First-principles data

At the r²SCAN level, ordered BaI₀.₅Cl₁.₅ (Cm, no. 8) shows a CBM effective mass of 1.17 mₑ.
At the GGA-PBEsol level, CdZnOS (Cc, no. 9) shows a CBM effective mass of 0.09 mₑ.